{"formula": "zinc blende Si0.5Ge0.5", "case": "F interstitial (F_i), an ordered alloy, charge 0, spin 1/2, about Cs symmetry, nucleus: Ge with 4 Si at 2.38 to 2.41 Å, 3.27 Å from the atom with the most spin, mean of 2 alike", "xc": "DFT-HSE06", "remark": "this charge is never the stable one; the isotropic part lacks core polarization", "smallest-magnitude principal value of the ⁷³Ge hyperfine tensor [MHz]": -15.5, "intermediate-magnitude principal value of the ⁷³Ge hyperfine tensor [MHz]": -16.4, "largest-magnitude principal value of the ⁷³Ge hyperfine tensor [MHz]": -16.4}